Mg₂Zn₅O₇ in Cm, (001) biaxial strain, ε = -2.4% | GGA-PBEsol | largest O–ligand distance in the first coordination shell: 1.972 Å | (001) out-of-plane strain: 2.341 %
Pt₆ZnSn in P4/mmm, ε_[001] = +1.2%, uniaxial | GGA-PBE | N(E) within ~0.2 eV of E_F: 0.728 states/eV per atom | strain energy per atom: 1.107 meV/atom | stress along the uniaxial loading direction (positive for tension): 1.871 GPa
Pt3Au2CuSn6 in P-3m1 | GGA-PBE | average volume per atom: 21.6 A^3/atom
TiTaNbCo₉ in P4mm, (100) biaxial strain, ε = +0.8% | MACE-MPA-0 (machine-learned potential) | strain energy per atom: 1.317 meV/atom | mean in-plane normal stress in the tension-positive convention: 2.164 GPa